When a metal with a share of the trapped electrons at an O vacancy (charge 0) in amorphous mixed oxide of indium, gallium and zinc in the atomic proportions 4:1:1 is calculated with HSE06 ΔSCF on r²SCAN geometries (remark: not checked against measurements; a learned potential made the glass; some sites may ionize in a larger cell; some sites aren't minima in HSE06; some sites include a lasting rearrangement of the glass), the core-level In 3d binding-energy shift (relative to its element's mean in the defect-free film, mean over 36 sites where that is In) is -0.30 eV, the core-level In 3d binding-energy shift (relative to its element's mean in the defect-free film, lowest of 36 sites where that is In) is -0.67 eV, the core-level In 3d binding-energy shift (relative to its element's mean in the defect-free film, highest of 36 sites where that is In) is 0.24 eV, the scatter (1σ) of the core-level In 3d binding-energy shift (over 36 sites where that is In) is 0.24 eV, the core-level In 3d binding-energy shift (relative to its element's mean in the defect-free film, mean over the 5 sites where it's bonded to 3 O) is -0.14 eV and the core-level In 3d binding-energy shift (relative to its element's mean in the defect-free film, mean over the 24 sites where it's bonded to 4 O) is -0.34 eV.
We ran r²SCAN ΔSCF on an In atom (neighbours O at 2.11, 2.17, 2.21 and 2.43 Å; H at 1.74 Å; nearest metal Ga at 3.09 Å; 1.74 Å from the defect) at an O vacancy with one H 2.5 Å away (charge -1; as H on metal; the missing O was bonded to 3 In and 1 Ga; the metals nearest to the vacant site are Ga at 1.6 Å, In at 2.1 Å, In at 2.2 Å, In at 2.4 Å and In at 3.6 Å) in amorphous mixed oxide of indium, gallium and zinc in the atomic proportions 10:1:1 (remark: not checked against measurements; a learned potential made the glass; the structure isn't a minimum in HSE06; metals trap two of the electrons, and in HSE06 such forms are almost never as stable as charge +1; without the cell's charged background, about 0.2 eV higher per unit of positive charge) and found that its core-level In 3d binding-energy shift (relative to its element's mean in the defect-free film) is 0.27 eV.
When an In atom (neighbours O at 2.05, 2.22, 2.24, 2.38 and 2.42 Å; H at 1.80 Å; nearest metal Zn at 2.86 Å; 1.8 Å from the defect) at interstitial H (charge -1; as H on metal; nearest metals In at 1.8 Å, Ga at 2.4 Å, Ga at 2.9 Å, In at 2.9 Å and Zn at 3.0 Å) in amorphous mixed oxide of indium, gallium and zinc in the atomic proportions 3:2:1 is calculated with r²SCAN ΔSCF (remark: not checked against measurements; a learned potential made the glass; usually not the lowest form at this charge; without the cell's charged background, about 0.2 eV higher per unit of positive charge), the core-level In 3d binding-energy shift (relative to its element's mean in the defect-free film) is 0.09 eV.
When an In atom (neighbours O at 2.07, 2.10, 2.12, 2.30 and 2.32 Å; nearest metal In at 3.18 Å; 1.93 Å from the defect) at an O vacancy (charge +2; the missing O was bonded to 2 In and 1 Ga; nearest metals In at 1.9 Å, In at 2.3 Å, Ga at 2.6 Å, Ga at 3.1 Å and In at 3.2 Å) in amorphous InGaO_x (In/Ga = 1/1) is calculated with HSE06 ΔSCF on r²SCAN geometries (remark: not checked against measurements; a learned potential made the glass; without the cell's charged background, about 0.2 eV higher per unit of positive charge), the core-level In 3d binding-energy shift (relative to its element's mean in the defect-free film) is 0.46 eV.
When an In atom (with a share of the trapped electrons; neighbours O at 2.07, 2.10, 2.26 and 2.29 Å; nearest metal In at 2.83 Å; 1.98 Å from the defect) at an O vacancy holding one H (charge -1; as H on metal; the missing O was bonded to 2 In and 2 Zn; nearest metals In at 1.7 Å, In at 2.0 Å, Zn at 2.3 Å, Zn at 2.9 Å and Ga at 3.6 Å) in amorphous mixed oxide of indium, gallium and zinc in the atomic proportions 5:1:3 is calculated with HSE06 ΔSCF on r²SCAN geometries (remark: not checked against measurements; a learned potential made the glass; it may ionize in a larger cell; metals trap two of the electrons, and in HSE06 such forms are almost never as stable as charge +1; without the cell's charged background, about 0.2 eV higher per unit of positive charge), the core-level In 3d binding-energy shift (relative to its element's mean in the defect-free film) is -0.53 eV.
When an In atom (with a share of the trapped electrons; neighbours O at 2.09, 2.38, 2.38, 2.39 and 2.48 Å; nearest metal Zn at 2.75 Å; 2.98 Å from the defect) at interstitial H (charge -1; as a hydroxyl; nearest metals Zn at 2.4 Å, Zn at 2.5 Å, Zn at 2.8 Å, Zn at 2.8 Å and Zn at 2.8 Å) in amorphous In-Zn oxide (In:Zn = 1:1) is calculated with HSE06 ΔSCF on r²SCAN geometries (remark: not checked against measurements; a learned potential made the glass; it may ionize in a larger cell; metals trap two of the electrons, and in HSE06 such forms are almost never as stable as charge +1; without the cell's charged background, about 0.2 eV higher per unit of positive charge), the core-level In 3d binding-energy shift (relative to its element's mean in the defect-free film) is -0.70 eV.
We ran LAK ΔSCF on r²SCAN geometries on an In atom (neighbours O at 2.16, 2.18, 2.21, 2.29, 2.39 and 2.60 Å; H at 1.84 Å; nearest metal In at 3.28 Å; 1.84 Å from the defect) at interstitial H (charge -1; as H on metal; nearest metals In at 1.8 Å, In at 2.1 Å, In at 2.3 Å, In at 2.8 Å and In at 3.5 Å) in amorphous InGaO_x (In/Ga = 3/1) (remark: not checked against measurements; a learned potential made the glass; usually not the lowest form at this charge; without the cell's charged background, about 0.2 eV higher per unit of positive charge) and found that its core-level In 3d binding-energy shift (relative to its element's mean in the defect-free film) is 0.01 eV.
We ran HSE06 ΔSCF on an In atom (bonded to 4 O at 2.11 to 2.19 Å and 1 S at 2.57 Å; bonded to the added S; 0.8 Å into the amorphous Al2O3 from the interface) at an O vacancy with added S (charge +2; 1.6 Å into the amorphous InGaZnO4 from the interface) in a stack of a-Al2O3-coated a-InGaZnO4 (remark: atoms' shifts narrowly missed their lab check; one small model of the interface; the band offset between the layers probably has the wrong sign) and found that its core-level In 3d binding-energy shift (relative to the mean line inside the amorphous InGaZnO4 without the defect) is 0.69 eV.
We ran LAK ΔSCF on r²SCAN geometries on an In atom (with a share of the trapped electrons; neighbours O at 2.12, 2.13, 2.19 and 2.38 Å; nearest metal In at 2.77 Å; 4.03 Å from the defect) at interstitial H (charge -1; as a hydroxyl; nearest metals In at 2.7 Å, In at 2.8 Å, In at 2.9 Å, In at 3.2 Å and In at 3.7 Å) in In2O3 (amorphous) (remark: not checked against measurements; a learned potential made the glass; metals trap two of the electrons, and in HSE06 such forms are almost never as stable as charge +1; without the cell's charged background, about 0.2 eV higher per unit of positive charge) and found that its core-level In 3d binding-energy shift (relative to its element's mean in the defect-free film) is -0.11 eV.
When In_{Hf}-Li_{i} in monoclinic hafnium oxide (charge 0, atom: In with 7 O at 2.14 to 2.44 Å and 1 Li at 2.36 Å, part of the defect) is calculated with HSE06 ΔSCF on r²SCAN geometries (remark: such values missed their lab check, which had only other elements), the core-level In 3d binding-energy shift (relative to In on Hf's site at charge -1) is 0.34 eV.
We ran HSE06 ΔSCF on an In atom (bonded to 5 O at 2.08 to 2.19 Å; 2.7 Å from the defect's centre; 3.5 Å into the amorphous In2O3 from the interface) at interstitial H (charge +1; 2.1 Å into the amorphous In2O3 from the interface) in a stack of amorphous HfO2 on amorphous In2O3 (remark: atoms' shifts narrowly missed their lab check; one small model of the interface) and found that its core-level In 3d binding-energy shift (relative to the same atom without the defect) is 0.40 eV.
When an In atom (neighbours O at 2.07, 2.16, 2.18, 2.21 and 2.32 Å; H at 1.85 Å; nearest metal Ga at 3.02 Å; 1.85 Å from the defect) at interstitial H (charge -1; as H on metal; nearest metals In at 1.9 Å, Ga at 1.9 Å, Zn at 2.6 Å, Ga at 2.8 Å and Zn at 3.1 Å) in amorphous In-Ga-Zn oxide (In:Ga:Zn = 1:4:1) is calculated with r²SCAN ΔSCF (remark: not checked against measurements; a learned potential made the glass; usually not the lowest form at this charge; includes a lasting rearrangement of the glass; without the cell's charged background, about 0.2 eV higher per unit of positive charge), the core-level In 3d binding-energy shift (relative to its element's mean in the defect-free film) is 0.12 eV.
When Be on In's site in zinc-blende InP in F-43m (charge -1, atom: In with 4 P at 2.56 to 2.58 Å, 4.1 Å from the defect) is calculated with r²SCAN ΔSCF (remark: such values missed their lab check, which had only other elements; one k-point can split like atoms by about 0.3 eV), the core-level In 3d binding-energy shift (relative to the perfect crystal) is -0.27 eV, the initial-state part of the In 3d shift (relative to the perfect crystal) is -0.27 eV and the final-state (screening) part of the In 3d shift (relative to the perfect crystal) is 0.00 eV.
When an In atom (neighbours O at 2.06, 2.13, 2.13, 2.14 and 2.19 Å; nearest metal In at 3.13 Å; 2.26 Å from the defect) at an O vacancy (charge +2; the missing O was bonded to 2 In and 1 Ga; nearest metals Ga at 2.1 Å, In at 2.2 Å, In at 2.3 Å, In at 3.2 Å and Zn at 3.3 Å) in amorphous mixed oxide of indium, gallium and zinc in the atomic proportions 3:1:1 is calculated with HSE06 ΔSCF on r²SCAN geometries (remark: not checked against measurements; a learned potential made the glass; includes a lasting rearrangement of the glass; without the cell's charged background, about 0.2 eV higher per unit of positive charge), the core-level In 3d binding-energy shift (relative to its element's mean in the defect-free film) is 0.14 eV.
When an In atom (with a share of the trapped electrons; neighbours O at 2.15, 2.22, 2.23 and 2.55 Å; nearest metal In at 3.05 Å; 1.82 Å from the defect) at an O vacancy with one H 4.3 Å away (charge -1; as H on metal; the missing O was bonded to 2 In and 1 Ga; the metals nearest to the vacant site are In at 1.8 Å, In at 2.0 Å, In at 2.2 Å, In at 2.3 Å and In at 3.8 Å) in amorphous InGaO_x (In/Ga = 2/1) is calculated with r²SCAN ΔSCF (remark: not checked against measurements; a learned potential made the glass; it may ionize in a larger cell; metals trap two of the electrons, and in HSE06 such forms are almost never as stable as charge +1; without the cell's charged background, about 0.2 eV higher per unit of positive charge), the core-level In 3d binding-energy shift (relative to its element's mean in the defect-free film) is -0.17 eV.
We ran HSE06 ΔSCF on r²SCAN geometries on an In atom (neighbours O at 2.05, 2.09, 2.18, 2.29 and 2.34 Å; nearest metal In at 3.20 Å; 2.47 Å from the defect) at an O vacancy (charge +2; the missing O was bonded to 4 In and 1 Zn; nearest metals In at 2.3 Å, In at 2.3 Å, Zn at 2.4 Å, In at 2.4 Å and In at 2.5 Å) in amorphous InZnO_x (In/Zn = 2/1) (remark: not checked against measurements; a learned potential made the glass; without the cell's charged background, about 0.2 eV higher per unit of positive charge) and found that its core-level In 3d binding-energy shift (relative to its element's mean in the defect-free film) is 0.75 eV.